Computed values

| formula | case | functional | remark | result |
|---|---|---|---|---|
| fluorine interstitial (F_i) in a-In-Ga-Zn-O with In:Ga:Zn = 2:1:2 | E$_{F}$ at the CBM, referenced to ½F$_{2}$ | HSE06 (relaxed in HSE06) | a learned potential made the glass; not checked against measurements | SD of E$_{form}$ over sites (charge state -1) 0.23 eV |
| interstitial F in amorphous In-Ga-Zn oxide (In:Ga:Zn = 5:1:6) | Fermi level at the conduction band minimum, against ½F2 | HISS | a learned potential made the glass; not checked against measurements | SD of E$_{form}$ over sites (charge state -1) 0.31 eV |
| H_i in low-density a-InGaZnO$_{4}$ (ρ = 5.53 g/cm³) | E$_{F}$ at the CBM, referenced to ½H$_{2}$ | HSE06 (relaxed in HSE06) | a learned potential made the glass; not checked against measurements; some of its traps are shallow in r2SCAN, and may ionise in a larger cell | SD of E$_{form}$ over sites (charge state -1) 0.37 eV |
| interstitial Cl in amorphous In2O3 | Fermi level at the conduction band minimum, against ½Cl2 | HISS | a learned potential made the glass; not checked against measurements | SD of E$_{form}$ over sites (charge state -1) 0.48 eV |
| chlorine interstitial (Cl_i) in a-In-Ga-Zn-O with In:Ga:Zn = 2:1:1 | E$_{F}$ at the CBM, referenced to ½Cl$_{2}$ | DFT (r2SCAN) | a learned potential made the glass; not checked against measurements | SD of E$_{form}$ over sites (charge state -1) 0.60 eV |
| O-site F in amorphous In-Zn mixed oxide ([In]:[Zn] = 1:5) | Fermi level at E$_{c}$, μ referenced to ½E[F$_{2}$] and ½E[O$_{2}$] | hybrid DFT (HSE06) | a learned potential made the glass; not checked against measurements | SD of E$_{form}$ over sites (charge state +1) 0.34 eV |
| O_i defect in amorphous In-Ga oxide, cation ratio In:Ga = 1:2 | E$_{F}$ at the CBM, referenced to ½O$_{2}$ | DFT (r2SCAN) | a learned potential made the glass; not checked against measurements, and a related check on crystals missed | SD of E$_{form}$ over sites (charge state 0) 0.28 eV; SD of E$_{form}$ over sites (charge state -2) 0.31 eV |
| V_O+2H complex in a-InGaZnO (In:Ga:Zn = 10:1:1) | Fermi level at E$_{c}$, μ referenced to ½E[O$_{2}$] and ½E[H$_{2}$] | hybrid DFT (HSE06) | a learned potential made the glass; not checked against measurements | SD of E$_{form}$ over sites (charge state +2) 0.46 eV; SD of E$_{form}$ over sites (charge state 0) 0.39 eV |
| V_O+2H complex in a-InGaZnO (In:Ga:Zn = 2:3:1) | Fermi level at E$_{c}$, μ referenced to ½E[O$_{2}$] and ½E[H$_{2}$] | DFT (r2SCAN) | a learned potential made the glass; not checked against measurements | SD of E$_{form}$ over sites (charge state +2) 0.53 eV; SD of E$_{form}$ over sites (charge state 0) 0.42 eV |
| F on O's site in amorphous In-Zn oxide (In:Zn = 5:1) | Fermi level at the conduction band minimum, against ½F2 and ½O2 | DD-PBE0 | a learned potential made the glass; not checked against measurements; some sites trap no further electrons; some of its traps are shallow in r2SCAN, and may ionise in a larger cell | SD of E$_{form}$ over sites (charge state -1) 0.63 eV |
| F on O's site in amorphous In-Ga-Zn oxide (In:Ga:Zn = 1:1:2) | Fermi level at the conduction band minimum, against ½F2 and ½O2 | DFT (r2SCAN) | a learned potential made the glass; not checked against measurements; some of its traps are shallow in r2SCAN, and may ionise in a larger cell | SD of E$_{form}$ over sites (charge state -1) 0.60 eV |
| an O vacancy holding two H in amorphous Ga-Zn oxide (Ga:Zn = 2:1) | Fermi level at the conduction band minimum, against ½O2 and ½H2 | DFT (r2SCAN) | a learned potential made the glass; not checked against measurements | SD of E$_{form}$ over sites (charge state +2) 0.55 eV; SD of E$_{form}$ over sites (charge state 0) 0.24 eV |
| V_O+2H complex in a-InGaZnO (In:Ga:Zn = 1:4:1) | Fermi level at E$_{c}$, μ referenced to ½E[O$_{2}$] and ½E[H$_{2}$] | DD-PBE0 | a learned potential made the glass; not checked against measurements | SD of E$_{form}$ over sites (charge state +2) 0.48 eV; SD of E$_{form}$ over sites (charge state 0) 0.35 eV |
| Cl_i defect in amorphous Ga-Zn oxide, cation ratio Ga:Zn = 1:5 | E$_{F}$ at the CBM, referenced to ½Cl$_{2}$ | DFT (r2SCAN) | a learned potential made the glass; not checked against measurements | SD of E$_{form}$ over sites (charge state -1) 0.32 eV |
| F on O's site in amorphous In-Ga-Zn oxide (In:Ga:Zn = 4:1:1) | Fermi level at the conduction band minimum, against ½F2 and ½O2 | HSE06 (relaxed in HSE06) | a learned potential made the glass; not checked against measurements; some sites trap no further electrons | SD of E$_{form}$ over sites (charge state +1) 0.29 eV |
| missing oxygen atom in amorphous In-Ga-Zn oxide with In, Ga and Zn in the atomic ratio 1:2:1 | E$_{F}$ at the CBM, referenced to ½O$_{2}$ | HISS | a learned potential made the glass; not checked against measurements | SD of E$_{form}$ over sites (charge state +2) 0.82 eV; SD of E$_{form}$ over sites (charge state 0) 0.32 eV |
| interstitial Cl in amorphous In-Ga-Zn oxide (In:Ga:Zn = 1:3:6) | Fermi level at the conduction band minimum, against ½Cl2 | hybrid DFT (HSE06) | a learned potential made the glass; not checked against measurements | SD of E$_{form}$ over sites (charge state -1) 0.26 eV |
| one H sitting in an O vacancy of amorphous Ga-Zn oxide having Ga:Zn = 1:2 | Fermi level at E$_{c}$, μ referenced to ½E[O$_{2}$] and ½E[H$_{2}$] | HSE06 (relaxed in HSE06) | a learned potential made the glass; not checked against measurements | SD of E$_{form}$ over sites (charge state +1) 0.34 eV |
| substitutional hydrogen on an oxygen site, H_O, in amorphous indium gallium zinc oxide (In:Ga:Zn = 3:1:2) | Fermi level at E$_{c}$, μ referenced to ½E[O$_{2}$] and ½E[H$_{2}$] | HSE06 (relaxed in HSE06) | a learned potential made the glass; not checked against measurements | SD of E$_{form}$ over sites (charge state +1) 0.26 eV |
| Cl_i defect in amorphous In-Zn oxide, cation ratio In:Zn = 2:1 | E$_{F}$ at the CBM, referenced to ½Cl$_{2}$ | hybrid DFT (HSE06) | a learned potential made the glass; not checked against measurements | SD of E$_{form}$ over sites (charge state -1) 0.35 eV |
| V_O defect in amorphous Ga-Zn oxide, Ga/Zn = 1/1 | E$_{F}$ at the CBM, referenced to ½O$_{2}$ | DD-PBE0 | a learned potential made the glass; not checked against measurements | SD of E$_{form}$ over sites (charge state +2) 0.91 eV; SD of E$_{form}$ over sites (charge state 0) 0.36 eV |
| O vacancy holding two H in amorphous In-Zn oxide (In:Zn = 1:2) | Fermi level at E$_{c}$, μ referenced to ½E[O$_{2}$] and ½E[H$_{2}$] | HSE06 (relaxed in HSE06) | a learned potential made the glass; not checked against measurements | SD of E$_{form}$ over sites (charge state +2) 0.29 eV; SD of E$_{form}$ over sites (charge state 0) 0.57 eV |
| O-site Cl in amorphous In-Ga mixed oxide ([In]:[Ga] = 3:1) | Fermi level at E$_{c}$, μ referenced to ½E[Cl$_{2}$] and ½E[O$_{2}$] | DD-PBE0 | a learned potential made the glass; not checked against measurements; some sites trap no further electrons | SD of E$_{form}$ over sites (charge state +1) 0.37 eV |
| Cl_O in amorphous In-Ga-Zn-O (In:Ga:Zn = 3:2:1) | Fermi level at E$_{c}$, μ referenced to ½E[Cl$_{2}$] and ½E[O$_{2}$] | DFT (r2SCAN) | a learned potential made the glass; not checked against measurements | SD of E$_{form}$ over sites (charge state +1) 0.63 eV |
| O-site F in amorphous In-Ga mixed oxide ([In]:[Ga] = 2:1) | Fermi level at E$_{c}$, μ referenced to ½E[F$_{2}$] and ½E[O$_{2}$] | DFT (r2SCAN) | a learned potential made the glass; not checked against measurements | SD of E$_{form}$ over sites (charge state +1) 0.38 eV |
| O-site N in amorphous In-Zn mixed oxide ([In]:[Zn] = 1:1) | Fermi level at E$_{c}$, μ referenced to ½E[N$_{2}$] and ½E[O$_{2}$] | DD-PBE0 | a learned potential made the glass; not checked against measurements, and a related check on crystals missed | SD of E$_{form}$ over sites (charge state +1) 0.42 eV; SD of E$_{form}$ over sites (charge state -1) 0.17 eV |
| Cl_O in amorphous In-Ga-Zn-O (In:Ga:Zn = 3:1:1) | Fermi level at E$_{c}$, μ referenced to ½E[Cl$_{2}$] and ½E[O$_{2}$] | DD-PBE0 | a learned potential made the glass; not checked against measurements; the sites that gave a value needn't be typical; some sites trap no further electrons; some of its traps are shallow in r2SCAN, and may ionise in a larger cell | SD of E$_{form}$ over sites (charge state -1) 0.85 eV |
| missing oxygen atom in amorphous In-Ga-Zn oxide with In, Ga and Zn in the atomic ratio 1:1:4 | E$_{F}$ at the CBM, referenced to ½O$_{2}$ | HSE06 (relaxed in HSE06) | a learned potential made the glass; not checked against measurements | SD of E$_{form}$ over sites (charge state +2) 0.64 eV |